Formula  Space group  Case  Theory  WGP extinction ratio at 193 nm [dB]  WGP transmission T (λ = 193 nm) [%]
MgSn2Sb2  Cmc21  -  Meep, on r²SCAN+rVV10  5.9  27
tetragonal TiNi6Cu  P4/mmm  -  Meep, on r²SCAN  11.7  26
monoclinic LiFeGe2O6  C2/c  -  Meep, on r²SCAN+U with the gap of HSE06  13.1  47
rhombohedral Ho6TaO12  R-3  gap: own, wavelength: 193, period: 100, width: 30, height: 150  Meep, on r²SCAN with the gap of VASP's r²SCAN  18.7  38
ferroelectric LiTaO3  R3c  -  Meep, on r²SCAN with the gap of HSE06  36.9  19
triclinic Ag5Au4Sn  P-1  -  Meep, on r²SCAN  12.6  24
monoclinic Co2V2O7  P21/c  -  Meep, on r²SCAN with the gap of HSE06  38.2  25
tetragonal KAg2As2  I4/mmm  -  Meep, on r²SCAN  20.0  27
Bi4InTe7  P-3m1  -  Meep, on r²SCAN+rVV10  11.4  24
monoclinic Ba2SrZn2P4  C2/m  -  Meep, on r²SCAN with the gap of HSE06  19.7  29
monoclinic La4Ga2O9  P21/c  -  Meep, on r²SCAN with the gap of HSE06  7.6  56
monoclinic AgRhTe4  P21/c  -  Meep, on r²SCAN  19.1  28
2H-CuAlO2  -  -  Meep, on r²SCAN with the gap of HSE06  6.9  24
monoclinic BiMgO3  P21/c  -  Meep, on r²SCAN with the gap of HSE06  37.0  26
monoclinic Ni2V2O7  P21/c  -  Meep, on r²SCAN with the gap of HSE06  37.4  24
rock-salt SrO  Fm-3m  -  Meep, on r²SCAN with the gap of HSE06  12.5  49
tetragonal Pd5GaP  P4/mmm  -  Meep, on r²SCAN  22.1  27
Pd2SnBi  Pmmn  -  Meep, on r²SCAN+rVV10  13.8  26
tetragonal SrGdBi  I4/mmm  -  Meep, on r²SCAN  13.2  26
TmMn6Sn6  P6/mmm  -  Meep, on r²SCAN  17.3  32
tetragonal NiTaO4  I41md  gap: G0W0, wavelength: 193, period: 100, width: 30, height: 150  Meep, on r²SCAN with the gap of VASP's G₀W₀@r²SCAN  17.8  26
tetragonal Ca2Ru3CuGe4  P-4m2  -  Meep, on r²SCAN  22.7  28
trigonal GeP4S7  P-3m1  -  Meep, on r²SCAN with the gap of HSE06  15.1  29
tetragonal MgGaAlS4  I-4  -  Meep, on r²SCAN with the gap of HSE06  41.0  17